Computed values

formula	symmetry	case	functional	remark	result	experiment
KBa₂Pt	P3m1, No. 156	-	r2SCAN+rVV10	-	net magnetic moment μ 0.00 μB per atom	-
BiHg2O(BO3)	Cm	-	DFT-HSE06	-	calculated direct band gap 2.60 eV	-
RbC₂	P6₃/mmc, No. 194	-	r2SCAN+rVV10	-	average volume per atom 25.8 Å³ per atom	-
Cs3SbO4	P21/m	-	DFT-HSE06	-	calculated E_gap 4.55 eV	-
CdZn	R-3m	no spin	DFT-r2SCAN	-	average volume per atom 18.4 Å³ per atom	-
alpha-UOF₄	-	-	r2SCAN+rVV10	-	enthalpy of formation -3.46 eV per atom	UOF4 (phase not stated): formation enthalpy -1924.6 kJ/mol (298.15 K)
Ag₂Sb₂O₇	R-3m, No. 166	-	DFT-r2SCAN	-	density ρ 7.01 g/cm^3; decomposition energy (negative if stable) 22 meV per atom; cohesive energy per atom 3.82 eV per atom; density of states at the Fermi level 0.12 per eV per atom	-
BaAl₃	Cmcm, No. 63	compare: mixture	DFT (LDA)	-	band gap calculated within the local density approximation 0.00 eV	-
RbSr₄Ge₅	Cmcm, No. 63	-	DFT-PBE	-	net magnetic moment μ 0.00 μB per atom	-
RhB	P-6m2, No. 187	-	DFT-r2SCAN	-	net magnetic moment μ 0.00 μB per atom	-
Rb₂Ac₂Bi₂O	I4/mmm, No. 139	-	r2SCAN+rVV10	-	enthalpy of formation -1.47 eV per atom	-
LuTaOs2	Fm-3m	(110) surface	DFT-r2SCAN	-	vacuum work function 4.26 eV	-
SrCu2Si	P63/mmc	-	r2SCAN+rVV10	-	density ρ 5.23 g/cm^3; cohesive energy per atom 4.07 eV per atom; density of states at the Fermi level 0.34 per eV per atom	-
PbInF₇	P2₁, No. 4	-	G0W0 from r2SCAN	-	calculated difference between the direct and fundamental G0W0 band gaps without excitonic effects 0.02 eV	-
MoS₂ with P impurities at 10^18 cm⁻³, grown at 635 °C under conditions corresponding to 0.65 on a scale from anion-poor (0) to anion-rich (1)	-	-	VASP (PBEsol with hybrid band edges)	in holes, at the solubility limit	log₁₀(doping limit/cm⁻³) 15.82	-
ZnAl2O(BO3)2	R32	-	r2SCAN+rVV10	-	m*_DOS,e 0.53 m0; electron effective mass in the lightest direction 0.53 m0; maximum directional electron effective mass 0.54 m0; interband spacing to the next-higher band at the electron band edge 2.54 eV; m*_DOS,h 10.18 m0; smallest principal effective mass of holes 2.08 m0	-
SrLu₂O₄	Fd-3m, No. 227	-	DFT-r2SCAN	-	enthalpy of formation -3.59 eV per atom	-
(001)-oriented ZrSnSe₃ surface	Pnma, No. 62	-	r2SCAN+rVV10	-	specific surface energy 0.20 J m-2	-
three-coordinated O vacancy next to the Al dopant in the HfO₂ layer of a HfO₂ (5 nm)/SiO₂ (3.6 nm) stack	-	-	HSE06 defect levels and relaxation energies in a Poisson and trap-rate device model	-	memory window 3.60 V; log₁₀(retention time/s) 6.69; log10 of the erase time in seconds -2.38	-
Rb₃MoO₄(OH)	C2, No. 5	-	DFT-HSE06	-	calculated direct band gap 4.66 eV	-
(100)-oriented LiBiO₂ surface	Ibam, No. 72	-	r2SCAN+D4	-	IP 5.11 eV	-
⅔ H + ⅓ I on Si(111) at +0.7% strain	-	-	DFT-HSE06	-	ionization energy I 5.40 eV; electron affinity χ 4.32 eV	-
Ca in 250 nm of Ga21In15N36, doped to 3e16 cm⁻³	-	-	drift-diffusion with HSE06 levels and capture coefficients	-	dark current density (log10) -25.5 A/cm²	-
RhCu₆Au	Cmcm, No. 63	-	DFT-r2SCAN	-	enthalpy of formation -0.01 eV per atom	-